First-principles data

According to r2SCAN+rVV10, RbCuPaS3 (space group Cmcm) has a modulus of the Pa atomic spin moment with SO coupling of 0.83 Bohr magnetons.
According to r2SCAN+U, BiMnRhO6 (space group P4_2nm) has a modulus of the Mn atomic spin moment with SO coupling of 3.00 Bohr magnetons, a modulus of the Rh atomic spin moment with SO coupling of 0.19 Bohr magnetons and a net spin magnetic moment including spin–orbit interaction of 3.00 μB per formula unit.
According to r2SCAN+rVV10, Na3PaHf2Te6 (space group P-1) has a modulus of the Pa atomic spin moment with SO coupling of 1.11 Bohr magnetons and a modulus of the Hf atomic spin moment with SO coupling of 0.46 Bohr magnetons.
At the DFT-r2SCAN level, FePt2Sn4 (space group R-3m) shows a modulus of the Fe atomic spin moment with SO coupling of 2.85 Bohr magnetons.
According to DFT-r2SCAN, Hf2VIn (space group P4/mmm) has a modulus of the V atomic spin moment with SO coupling of 1.80 Bohr magnetons and a net spin magnetic moment including spin–orbit interaction of 1.69 μB per formula unit.
According to r2SCAN+U, Tl2NpBr2Cl4 (space group C2/m) has a modulus of the Np atomic spin moment with SO coupling of 2.74 Bohr magnetons and a net spin magnetic moment including spin–orbit interaction of 2.88 μB per formula unit.
At the r2SCAN+rVV10 level, Tl2BaUCl8 (space group Pmmm) shows a modulus of the U atomic spin moment with SO coupling of 1.80 Bohr magnetons and a net spin magnetic moment including spin–orbit interaction of 1.91 μB per formula unit.
According to r2SCAN+rVV10, NpI2F (space group R3m) has a modulus of the Np atomic spin moment with SO coupling of 3.40 Bohr magnetons.
At the r2SCAN+rVV10 level, RbUOSe2 (space group P21/m) shows a modulus of the U atomic spin moment with SO coupling of 0.76 Bohr magnetons.
At the r2SCAN+U level, FrCe(SO4)2 (space group P-3) shows a modulus of the Ce atomic spin moment with SO coupling of 0.94 Bohr magnetons and a net spin magnetic moment including spin–orbit interaction of 0.99 μB per formula unit.
According to DFT-r2SCAN, VNi14Sn (space group P4/mmm) has a modulus of the V atomic spin moment with SO coupling of 0.90 Bohr magnetons and a net spin magnetic moment including spin–orbit interaction of 6.03 μB per formula unit.
According to r2SCAN+U, Sr2BiCrO6 (space group C2/m) has a modulus of the Cr atomic spin moment with SO coupling of 2.43 Bohr magnetons and a net spin magnetic moment including spin–orbit interaction of 3.00 μB per formula unit.